Simulation summary

- Au5SnSb (P4/mmm): HSE06 (remark: doubtful: it includes the strain energy of another functional's geometry) formation energy from the elements 0.04 eV/atom
- FeNiSe (No. 164): HSE06+D3(BJ) net magnetization 1.33 μB per atom
- CaAuHg3 (No. 107): PBEsol mass per unit volume 11.69 g/cm^3, ⟨dNN⟩ 2.853 Å, lattice constant a 4.219 Å, lattice parameter c 13.39 Å, first-shell ⟨d⟩ at the Hg site 2.935 Å
- C2F6Te (P21/m): SevenNet-0 (machine-learned potential) (remark: doubtful: it includes the strain energy of another functional's geometry) formation energy from the elements -1.25 eV/atom
- Ba2SnGeO6 (No. 123): r2SCAN mass per unit volume 7.132 g/cm^3, ⟨dNN⟩ 2.128 Å, lattice constant a 4.046 Å, lattice parameter c 7.995 Å, mean Ge-site bond distance (CN = 6) 1.972 Å
- NiAg3InBi (No. 156): LDA (remark: doubtful: it includes the strain energy of another functional's geometry) formation energy from the elements 0.17 eV/atom
- GaBN2 (No. 115), +2% axial strain in the [110] direction: HSE06 (remark: doubtful: the result may have an error that comes from the set-up or the analysis) average electron effective mass 0.44 m0
- TiMo15 (No. 221): r2SCAN+SOC V/N 15.6 Å³ per atom
- Mg2Sc6O (No. 225): MACE-MPA-0 (machine-learned potential) (remark: without LO-TO splitting) highest Γ-point phonon frequency 331 cm^-1
- Ag2C2N2SeS (No. 6): SCAN0 calculated bandgap 3.94 eV
- Sc2Rh4Zn2B (I4/mmm): LDA (remark: doubtful: it includes the strain energy of another functional's geometry) formation energy from the elements -0.75 eV/atom
- In3Ga2P5 (No. 123): r2SCAN formation energy from the elements 0.08 eV/atom
- W6S3O (No. 38): mBEEF calculated bandgap 0.00 eV
- Nb2TaMo (No. 225), same cell size and shape as Nb2WMo: SevenNet-l3i5 (machine-learned potential) bulk modulus K 231 GPa
- NaAc2RuSe6 (No. 225): LDA (remark: not the ground state; doubtful) DOS near EF (about ±0.2 eV) 1.144 states/eV per atom, degree of spin polarisation around EF 9.26 %
- Sr2CdGeN (No. 11): PBEsol V/N 24.2 Å³ per atom
- Mn6CN2 (No. 162): PBEsol modulus of rigidity (Hill average) 109.8 GPa, E_VRH 287.3 GPa, C11 371.1 GPa, C12 177.3 GPa, C13 187.0 GPa, C33 400.6 GPa
- GdCu2Al3 (P6/mmm): HSE06 calculated bandgap 0.00 eV
- W2Si3Ge (No. 38), +2.4% axial strain in the [100] direction: AM05 V/N 13.9 Å³ per atom
- Sn4Cd2STe5 (No. 156): MACE-MPA-0 (machine-learned potential) (remark: without LO-TO splitting) highest Γ-point phonon frequency 164 cm^-1
- FeCo4Ni8 (No. 12), P = 8 GPa: HSE06 net magnetization 1.29 μB per atom
- Zr2S3Se (No. 42): r2SCAN+D3(BJ) lowest zone-centre optic mode frequency (negative when imaginary) 76.07 cm^-1
- Zn2SiO4-V, -3.6% equibiaxial strain in (100), other strain components zero: PET-MAD-S 1.6 (machine-learned potential) elastic strain energy 35.94 meV/atom, average in-plane stress (tensile positive) -17.69 GPa
- Ta7Co (No. 200), biaxially strained by +0.75% in the (001) plane: PBEsol V/N 17.1 Å³ per atom
- HfSiC2 (No. 25): LDA (remark: doubtful) average vF 5.831 10⁵ m/s
- ZrPd2Cu (No. 139): SevenNet-l3i5 (machine-learned potential) modulus of rigidity (Hill average) 43.38 GPa, E_VRH 119.0 GPa, C11 178.6 GPa, C12 133.4 GPa, C13 137.3 GPa, C33 228.1 GPa
- Sc2GeTe (No. 122): PET-OMat-S (machine-learned potential) (remark: without LO-TO splitting) highest Γ-point phonon frequency 255 cm^-1
- Pt3AuPd2Cu6 (No. 107), biaxially strained by -1.5% in the (100) plane: r2SCAN elastic strain energy 4.706 meV/atom, average in-plane stress (tensile positive) -3.721 GPa
- CdAl4As2P2S (No. 6), +1.5% equibiaxial strain in (001), other strain components zero: HSEsol calculated lowest direct bandgap 2.291 eV
- BaCa2Ga4 (No. 71): r2SCAN formation energy from the elements -0.50 eV/atom
- RhCo2Ru2Al5 (No. 123): LAK (remark: doubtful: it includes the strain energy of another functional's geometry) formation energy from the elements -0.69 eV/atom
- CClF3 (No. 36), P = 1 GPa: HSE06+D3 calculated lowest direct bandgap 8.766 eV